Calculated properties

| formula | symmetry | case | functional | remark | result |
|---|---|---|---|---|---|
| Ni5Ge3 | No. 193 | Al-on-Ge substitution, 1 in 12 | r²SCAN | - | substitutional energy -0.8 eV |
| Ta2W3 | - | (001) film, about 8 Å thick ({100} on the underlying cubic axes) | HSE06 | - | DOS near EF (about ±0.2 eV) 1.246 states/eV per atom |
| ZrSnSe4 | No. 44 | - | LDA | - | DOS near EF (about ±0.2 eV) 0.337 states/eV per atom |
| Ru2CoCu2Al5 | No. 99 | neutral antisite Co on the Cu sublattice (next to 8 Al, 5 Cu and 1 Ru), 40-atom cell, from the pure elements | mBEEF | doubtful: it includes the strain energy of another functional's geometry | formation energy -0.4 eV |
| BaPbAl4S8 | No. 89 | - | HSE06 | - | mixing energy relative to BaAl2S4 and PbAl2S4 in the P4/nbm structure 4.748 meV/atom |
| ScHfSn | No. 129 | - | OFR2 | doubtful: it includes the strain energy of another functional's geometry | E_f -0.5 eV atom⁻¹ |
| A15 V3Ge | - | Sn-on-Ge substitution, 1 in 8 | LDA | - | DOS near EF (about ±0.4 eV) 1.283 states/eV per atom |
| WPt3 | No. 194 | (0001) slab, 9.2 Å film | EAM (force field) | - | E_surf 2.0 J m⁻² |
| BaSr4Ca4 | No. 139 | K-on-Sr substitution, 1 in 12 | PBEsol | - | substitutional energy 0.5 eV |
| Co5Ni | No. 6 | - | PBEsol+DMFT | - | max. long-lived d moment (PM state) 0.859 μB; largest instantaneous d-shell magnetic moment 1.631 μB; quasiparticle mass enhancement factor m*/mb 2.226 |
| La3Ti4O12 | Amm2 | neutral O vacancy (site 4 of 5), 38-atom cell | PBEsol | - | DOS near EF (about ±0.4 eV) 0.332 states/eV per atom |
| Ba2In2Bi2P | No. 12 | Sb-on-Bi substitution, 1 in 8 | BEEF-vdW | - | DOS near EF (about ±0.4 eV) 0.320 states/eV per atom |